Calculated properties

r2SCAN+D3(BJ) run on Na₅RbAs₂ (#71), (010)-oriented surface, 4.5 Å film finished: conduction band minimum below the vacuum level = 2.02 eV
HSEsol run on La₂PAs (#166), (11-20)-oriented surface, 4.3 Å film (remark: doubtful: this k-mesh is coarse for a metal) finished: conduction band minimum below the vacuum level = 2.42 eV
DFT (r2SCAN) run on α-USrO₄, (11-20)-oriented surface, 3.9 Å film finished: conduction band minimum below the vacuum level = 2.69 eV
hybrid DFT (HSE06) run on Sr2FeTaO6, (010) film, about 11 Å thick (remark: not the ground state) finished: conduction band minimum below the vacuum level = 3.59 eV
DFT (PBEsol) run on TiRb₂Cl₄Br₂ (#139), (100)-oriented surface, 14.3 Å film finished: conduction band minimum below the vacuum level = 4.87 eV
DFT (r2SCAN) run on HfTeSe₄ (#12), freestanding sheet, 3 layers finished: conduction band minimum below the vacuum level = 4.65 eV
r2SCAN+D3(BJ) run on V₂SrO₆ (#12), (010)-oriented surface, 5.4 Å film finished: conduction band minimum below the vacuum level = 4.26 eV
MS-PBEl run on Tl₄HgS₂ (#2), (100)-oriented surface, 15.5 Å film finished: conduction band minimum below the vacuum level = 3.04 eV
DFT (r2SCAN) run on In₆N₃PAs₂ (#157), (10-10)-oriented surface, 11.5 Å film finished: conduction band minimum below the vacuum level = 4.66 eV
r2SCAN+D4 run on TeS₂ (#5), freestanding sheet, 2 layers finished: conduction band minimum below the vacuum level = 3.88 eV
hybrid DFT (HSE06) run on MgBa₂F₆, (100) thin film, about 8 Å thick (on the ordered crystal's own axes) finished: conduction band minimum below the vacuum level = 1.08 eV
hybrid DFT (HSE06) run on GeO2, (001) film, about 10 Å thick finished: conduction band minimum below the vacuum level = 5.29 eV
DFT (r2SCAN) run on AlIn₂AsSb₂ (#119), (100)-oriented surface, 6.6 Å film finished: conduction band minimum below the vacuum level = 4.55 eV
DFT (r2SCAN) run on Y2OS2 (P21/c), (001) surface, 13.4 Å film finished: conduction band minimum below the vacuum level = 3.37 eV
r2SCAN+D3(BJ)-ATM run on Ra2AsI (R-3m), (11-20) surface, 7.4 Å film finished: conduction band minimum below the vacuum level = 2.30 eV
r2SCAN+rVV10 run on trigonal ZrLi₂F₆, (10-10)-oriented surface, 12.9 Å film finished: conduction band minimum below the vacuum level = 1.82 eV
N12 run on PtSnS₂Te₂ (#44), (110)-oriented surface, 10.8 Å film finished: conduction band minimum below the vacuum level = 4.63 eV
DFT (r2SCAN) run on PbMg₂F₆ (#162), (11-20)-oriented surface, 10.6 Å film finished: conduction band minimum below the vacuum level = 2.19 eV
SCAN+rVV10 run on Mg3BN3 (P4/mmm), (110) surface, 4.4 Å film finished: conduction band minimum below the vacuum level = 3.04 eV
hybrid DFT (HSE06) run on ZnBaO₂ (#33), (100)-oriented surface, 15.8 Å film finished: conduction band minimum below the vacuum level = 0.63 eV
hybrid DFT (HSE06) run on Pb3Se2Te (P-3m1), (11-20) surface, 8.8 Å film finished: conduction band minimum below the vacuum level = 3.45 eV
MGGAC run on Sn₂SSe₃ (#31), freestanding sheet, 2 layers (remark: doubtful) finished: conduction band minimum below the vacuum level = 5.11 eV
HSEsol run on CoLuH₃ (#63), (100)-oriented surface, 3.5 Å film (remark: doubtful: this k-mesh is coarse for a metal) finished: conduction band minimum below the vacuum level = 2.03 eV
DFT (r2SCAN) run on Sr3SiCl2 (Immm), (100) surface, 12.2 Å film finished: conduction band minimum below the vacuum level = 2.00 eV
hybrid DFT (HSE06) run on PdTe₅ (#10), (100)-oriented surface, 5.1 Å film finished: conduction band minimum below the vacuum level = 5.02 eV
DFT (PBEsol) run on BaAg2GeS4 (I222), (010) surface, 10.3 Å film finished: conduction band minimum below the vacuum level = 4.01 eV
DFT (r2SCAN) run on TiZrGe₂O₈ (#35), (010)-oriented surface, 9.8 Å film finished: conduction band minimum below the vacuum level = 5.70 eV
DFT (r2SCAN) run on CsCl-type CsH (#221), (110)-oriented surface, 10.5 Å film (remark: doubtful: the cell, or its vacuum, may be too small for this result) finished: conduction band minimum below the vacuum level = 0.40 eV
hybrid DFT (HSE06) run on CrNa₃O₄ (#121), (100)-oriented surface, 10.0 Å film (remark: doubtful) finished: conduction band minimum below the vacuum level = 3.72 eV
hybrid DFT (HSE06) run on Ba2FeBiO6 (Fm-3m), (110) surface, 8.7 Å film (remark: not the ground state) finished: conduction band minimum below the vacuum level = 3.96 eV
r2SCAN+D3(BJ)-ATM run on LuKO₂ (#166), (11-20)-oriented surface, 10.1 Å film finished: conduction band minimum below the vacuum level = 1.06 eV
hybrid DFT (HSE06) run on KP (#19), (100)-oriented surface, 9.0 Å film finished: conduction band minimum below the vacuum level = 2.30 eV